Simulation summary

InGaZnO₄ (space group P2/m, No. 10), Fe dopant on a Ga site, with its cations ordered, net spin 4 μB at charge +1 and 5 μB at charge 0
functional: DD-r²SCAN
remark: such values missed their lab check
emission FWHM at 0 K for electron capture in charge state +1: 0.61 eV

the 180° domain wall on (010) in polar orthorhombic (Pca21) HfO2, with the tetragonal pattern kept and the polar layers in register, at -2% biaxial strain across the polar axis
functional: r²SCAN+rVV10
remark: not checked against measurements
computed bandgap (of a single domain, on the supercell's k-mesh): 4.97 eV
computed bandgap (with the walls, on the supercell's k-mesh): 4.86 eV
valence band maximum referenced to the monodomain VBM: 0.13 eV
CBM relative to the single-domain CBM: 0.02 eV

wurtzite AlN doped with 8.33% Gd on the cation sites, (0001) film at -1% biaxial strain, one quasi-random Al44Gd4N48 cell
functional: r2SCAN meta-GGA
remark: the same calculation in r2SCAN+rVV10 missed its lab check
high-frequency dielectric constant perpendicular to the c axis: 4.49
ε∞,∥: 4.67

*CH₃C(C)CH₃ → *CH₃C(C)CH₂ + *H over Ru(10-15)
functional: r²SCAN+rVV10//rev-vdW-DF2
remark: the same calculation in rev-vdW-DF2 missed its lab check
forward barrier Ea,fwd, referenced to the adsorbed reactant: 0.04 eV

amorphous SiO₂ surface with an OH density of 4.1 nm⁻², reaction C3H9Si* + H2 → C3H10Si + H* at a full inhibitor layer of (dimethylamino)trimethylsilane (bound by SiMe3(NMe2) + H* → SiC3H9* + C2H7N; 2.8 per nm²), 1.45 nm² cell
functional: HSE06-D3(BJ)//r²SCAN+rVV10
remark: r2SCAN+rVV10 missed its lab check on layers' densities and losses; one patch of a glass that a learned potential made; the slab has a lower form
barrier height measured from the adsorbed state: 2.49 eV
ΔE‡ relative to the separated reactants: 2.45 eV
reaction energy to the adsorbed products, relative to the separated reactants: 0.74 eV
ΔE_rxn (separated reactants → separated products): 1.21 eV
E_des of the gaseous product: 0.47 eV

Si, H–S defect pair (Hᵢ–S_Si), net spin 0 μB at charge +1 and 1 μB at charge 0
functional: HISS
remark: depends on the cell's size; such values missed their lab check
Franck–Condon energy EFC in final charge state +1, from the ground-state geometry of initial charge state 0: 0.03 eV
electron–phonon coupling strength (Huang–Rhys factor) in charge state +1, from the geometry of charge state 0: 1.0
effective phonon energy at charge +1, +1/0 configuration coordinate: 30 meV
Franck–Condon energy EFC in final charge state 0, from the ground-state geometry of initial charge state +1: 0.03 eV
electron–phonon coupling strength (Huang–Rhys factor) in charge state 0, from the geometry of charge state +1: 0.90
effective phonon energy at charge 0, +1/0 configuration coordinate: 28 meV

a single W adatom on Mo(110) with Co in a quarter of its top layer
functional: transition-state theory on r²SCAN+rVV10 with PBEsol's prefactor
remark: not checked against measurements; the added element's arrangement is assumed
rate constant k_hop(25 °C) per path, easiest direction: 7.5e-06 s⁻¹
rate constant k_hop(100 °C) per path, easiest direction: 0.025 s⁻¹
rate constant k_hop(250 °C) per path, easiest direction: 250 s⁻¹
rate constant k_hop(400 °C) per path, easiest direction: 43000 s⁻¹

H_i in an a-HfO₂ stack between TiN(001) electrodes with 5.2 O/nm² in excess, 2.4 Å from the electrode's outer plane at interface 1, 8.6×10¹³ per cm²
functional: HSE06 hybrid DFT
remark: one site in one model; only its sign was checked against measurements
ΔSBH for electrons (positive = increase in effective work function): -0.09 eV

Si₃N₄/Si(001) interface, N atom (bonded to 3 Si at 1.69 to 1.85 Å; 3.3 Å from the defect's centre; 2.0 Å into the amorphous Si3N4 from the interface) at interstitial H (charge -1; 1.1 Å into the amorphous Si3N4 from the interface) in a stack
functional: PBEsol ΔSCF on HSE06 geometries
remark: atoms' shifts narrowly missed their lab check; one small model of the interface
N 1s chemical shift from the average binding energy in the bulk-like region of the amorphous Si₃N₄ in the absence of the defect: -1.39 eV
ΔE_init(N 1s) relative to the mean binding energy inside defect-free a-Si₃N₄: -1.27 eV
ΔBE(N 1s), final-state component, w.r.t. avg. BE inside defect-free a-Si₃N₄: -0.12 eV

gas-phase dissociative ionization e⁻ + Sn(tBu) → Sn⁺ + tBu + 2 e⁻
functional: PBE0-D3(BJ)//ωB97X-D3(BJ)
remark: not checked against measurements
thermodynamic energy threshold E_thr at 0 K: 8.83 eV

short-circuited TiN(111)/AlN(0001)/TiN(111) capacitor with a wurtzite film and Ti-terminated electrodes, 6 cation planes thick, rock-salt TiN strained to fit the film, abrupt single-domain model
functional: HSE06 band edges on the r²SCAN+rVV10 line-up
remark: this method missed its lab check; the film is so thin that its interfaces distort its middle; sensitive to spin
electron SBH at the interface on the tail side of the polarization vector: 2.23 eV
electron Schottky barrier height with polarization pointing toward the interface: 2.54 eV
p-type Schottky barrier with polarisation pointing away from the interface: 3.45 eV
hole injection barrier at the electrode to which the polarization points: 3.14 eV

gaseous Ca(OH), name: hydroxocalcium
functional: ωB97X-D3(BJ)
Ca–O interatomic distance: 1.983 Å

reaction Al(N(CH3)2)2(EtCp)* → Al(N(CH3)2)2* + (EtCp)* on Al/Co-terminated CoAl(110)
functional: r²SCAN+rVV10//rev-vdW-DF2
remark: the same calculation in rev-vdW-DF2 missed its lab check; the energy of spin polarization is rev-vdW-DF2's; the slab's lower magnetic state isn't used
forward barrier Ea,fwd, referenced to the adsorbed reactant: 0.53 eV
transition-state level on the energy profile, with the gas-phase reactant as zero: -3.37 eV

wurtzite Al₀.₇₅Sc₀.₂₅N doped with 8.33% B on the cation sites, (0001) film at -3% biaxial strain, one quasi-random Al32Sc12B4N48 cell, single domain
functional: DFT (PBEsol)
remark: the same calculation in r2SCAN+rVV10 missed its lab check
effective piezoelectric coefficient d33,f of a clamped film along the film normal: 5.52 pm/V

gas-phase dissociative ionization e⁻ + GaMe3(PH3) → GaMe3 + PH3⁺ + 2 e⁻
functional: PBE0-D3(BJ)//ωB97X-D3(BJ)
remark: not checked against measurements
thermodynamic energy threshold E_thr at 0 K: 10.05 eV